Calculated properties

Formula	Space group	Case	Functional	Remark	Result
the aqueous cleavage of the Si-N bond of Si(NHSiH3)2F-NHSiH3 (a cluster model of silicon nitride) by F⁻	-	3 further explicit waters, etchant at 1 mol/L, associative path	ωB97M-V/SMD//B3LYP-D4	this method missed its lab check	Int3 adduct free energy vs. free reactants (25 °C) 46.5 kJ mol⁻¹; ΔG for forming the fourth intermediate, an adduct, from the isolated reactants at 25 °C 43.3 kJ mol⁻¹; relative Gibbs energy of TS4 (Si-N bond breaking, 25 °C, separated reactants set to zero) 44.1 kJ mol⁻¹; relative free energy of the product complex (PC) at 25 °C, with the sum of the isolated reactants set to zero -22.6 kJ mol⁻¹
amorphous SiO2 with 1.4 × 10¹⁴ free OH groups/cm²	-	etch step (*O)3Si(OH) + HCl(g) → (*O)2SiCl(OH) + *OH (HCl breaking the Si-O back bond), initial d(Si-O) = 1.62, 1.64, 1.64, 1.66 Å at the reacting Si, 1.66 Å bond broken, cell area 1.45 nm²	r2SCAN+rVV10	one patch of a glass that a learned potential made; one site of one small amorphous model; other bonds change too; the surface is metastable, as it has a lower form	Si-Cl distance at the transition state (a bond that the reaction forms) 2.61 Å; O-H distance at the transition state (a bond that the reaction forms) 1.02 Å; scissile Cl–H bond length in the transition structure 1.83 Å; scissile Si–O bond length in the transition structure 2.03 Å
Ta(CH3O)5/Si2Cl6/H2 thermal ALD of TaSi2 (dosed in that order) on Si-terminated TaSi2(10-12)	-	doses: 10 Pa for 2 s then 100 Pa for 10 s then 100 Pa for 10 s, with 5 s purges	a mean-field microkinetic model on RPBE//rev-vdW-DF2 (worse than guessing on published processes)	this model missed its lab check; growth from the precursor alone may be false; the model has no sink for the precursor's carbon, so any that stays limits growth; saturation is unsure, as dense layers rebuild the surface; no growth of TaSi2; that may be false, as this functional puts deposition too far uphill	net Si growth per cycle at 400 °C 0.00 atoms/nm²; net Ta growth per cycle at 400 °C 0.00 atoms/nm²
the reaction Mo(C6H6)(CO)3* → Mo(C6H6)(CO)2* + CO* on Mo(110)	-	-	harmonic transition-state theory on optB88-vdW//rev-vdW-DF2	the same calculation in rev-vdW-DF2 missed its lab check on barriers; it probably has a faster way to split	log10 k_fwd (s⁻¹) at 200 °C 8.3; log10 k_fwd (s⁻¹) at 300 °C 9.1; log10 k_fwd (s⁻¹) at 400 °C 9.8; log10 of the reverse rate constant in s⁻¹ at 300 °C, per site at unit coverages 5.4; common logarithm of the reaction probability per molecule striking the surface from the gas at 300 °C 0.0
Ge	Fd-3m	recoiling Ge atom, bonded to 4 Ge, 144-atom cell at 0 K, kicked along [-1 0.19 0], 47° from pointing at a bonded neighbour, on a line that passes 1.5 Å from the Ge atom 4.5 Å ahead, one trajectory after a recoil of 20.6 eV	HSE06 on r2SCAN geometries	not checked against measurements	stored energy of the relaxed damage 6.32 eV
amorphous In-Ga-Zn oxide (In:Ga:Zn = 10:1:1)	-	O atom (bonded to 3 In; 3.46 Å from the defect) at an O vacancy holding one H (charge +1; as H on metal; the missing O was bonded to 3 In and 1 Zn; nearest metals In at 2.1 Å, In at 2.2 Å, Zn at 2.4 Å, In at 2.8 Å and In at 3.4 Å)	DFT-r2SCAN	not checked against measurements; a learned potential made the glass; without the cell's charged background, about 0.2 eV higher per unit of positive charge; with the core hole its sign may differ	initial-state contribution to the O 1s binding energy shift from the average over O atoms in the defect-free film 0.27 eV; initial-state ΔBE(O 1s) vs. the same atom without the defect 0.26 eV
sapphire (Al2O3)	-	Al vacancy defect (Vac_Al), N↑ − N↓ equivalent to 1 μB at q = -2 and 0 μB at q = -3	DFT-HSE06	such values missed their lab check	reorganisation energy λ for q = -2, starting at the q = -3 equilibrium geometry 1.03 eV; Huang-Rhys parameter for charge state -2, from the relaxed geometry of charge state -3 14; ħω_eff, charge state q = -2, along the -2/-3 configuration coordinate 59 meV; reorganisation energy λ for q = -3, starting at the q = -2 equilibrium geometry 1.52 eV; Huang-Rhys parameter for charge state -3, from the relaxed geometry of charge state -2 21; ħω_eff, charge state q = -3, along the -2/-3 configuration coordinate 67 meV
(0001)-oriented wurtzite-phase ZnO, surface-hydroxylated to 5.6 bridging OH groups/nm²	-	S atom (in SH; bonded to H, and to Zn of the surface; accepting an H bond from O) of reacted H2S (split into SH (on Zn) and H (on O)), at a coverage of 0.92/nm²	PBEsol ΔSCF on r2SCAN+rVV10 geometries	its lab check passed, but had no case like this; the slab has an unscreened polarization field; the slab's own field lowers the top's lines by roughly 0.2 eV against the substrate's; other products may be lower	EB(S 2p3/2) (adsorbate-free surface E_vac = 0, calibrated to one experimental line) 165.37 eV
clean (0001) surface of ruthenium	-	reaction [C2H3O2]* + Hf(NEtMe)4 → NEtMe* + [C2H3O2]Hf(NEtMe)3* (Hf(NEtMe)4 = tetrakis(ethylmethylamido)hafnium) at a full inhibitor layer of acetic acid (bound by AcOH → C2H3O2* + ½ H2; 7.6 per nm²), 1.57 nm² supercell, gas pressure 10 Pa	transition-state theory on optB88-vdW//r2SCAN+rVV10	not checked against measurements; a surface atom is drawn up, over an unknown barrier; from a constrained structure, not a true saddle; the final products' energy is unknown; with estimated vibrations	log10 of the site-normalised net rate (s⁻¹) at 150 °C, parallel reactions not considered -70.6; log10 of the site-normalised net rate (s⁻¹) at 250 °C, parallel reactions not considered -58.4; log10 of the site-normalised net rate (s⁻¹) at 350 °C, parallel reactions not considered -50.1
amorphous ternary oxide containing indium and zinc in a mole ratio of 2 to 1	-	In atom (bonded to 5 O; 2.02 Å from the defect) at an O vacancy (charge +2; the missing O was bonded to 4 In; nearest metals In at 2.0 Å, In at 2.1 Å, In at 2.3 Å, In at 2.6 Å and In at 3.4 Å)	DFT-r2SCAN	such values missed their lab check, which had only other elements; a learned potential made the glass	indium-115 quadrupolar coupling C_Q 245 MHz; EFG asymmetry parameter η 0.84
the reaction Al(CH3CH(CH2)CH3)2(Cp)* → Al(CH3CH(CH2)CH3)(Cp)* + CH3CH(CH2)CH3* on Al-terminated RuAl(100)	-	-	rev-vdW-DF2	this method puts whole depositions too far uphill	ΔrE for separately adsorbed species -0.03 eV
AlN	P63mc	ordered Zn-for-Al substitution (1 per 8 Al sites), B4 parent lattice, cell formula Al7ZnN8, cell symmetry P3m1, total charge 0, tensile axis [0001], uniaxial stress conditions	HSE06 on r2SCAN geometries	on a coarse k-mesh that may miss the band edges	energy gap Eg at the strain where the r2SCAN stress is largest (top of the filled states to bottom of the empty states, vanishing if the solute adds free electrons or holes) 0.00 eV
Co(cyclo[C(CHCH3)CHCHCHCH]) adsorbed on Al/Co-terminated CoAl(110)	-	-	rev-vdW-DF2	the program warned about an electronic state	shortest adsorbate-surface Co-Co bond length 2.28 Å; nearest-neighbour Co_ads–Al_surf distance 2.33 Å; nearest-neighbour C_ads–Al_surf distance 2.43 Å; nearest-neighbour C_ads–Co_surf distance 2.07 Å; longest intra-adsorbate Co-C bond length 2.09 Å; longest intra-adsorbate C-C bond length 1.51 Å
gas-phase dissociative electron attachment e⁻ + WF5(NEtMe) → WF4(NEtMe) + F⁻	-	-	r2SCAN-D4//ωB97X-D3(BJ)	not checked against measurements	thermochemical onset at 0 K 1.56 eV
CH2C adsorbed on Al/Sc-terminated Al3Sc(111)	-	-	rev-vdW-DF2	-	q_Bader(ads) -1.49 e; adsorption-induced work function change at a coverage of one adsorbate per 1.16 nm² -0.19 eV; top harmonic vibrational frequency of the adsorbed species 3031 1/cm
HfN	Fm-3m	dissolved Ru, rich limits set by the pure elements or spontaneous vacancies, ignoring other compounds	PBEsol on r2SCAN geometries	not checked against measurements; this route is in doubt	equilibrium Ea for interstitial diffusion from the ground-state site, Hf-rich 5.56 eV; equilibrium Ea for interstitial diffusion from the ground-state site, N-rich 7.35 eV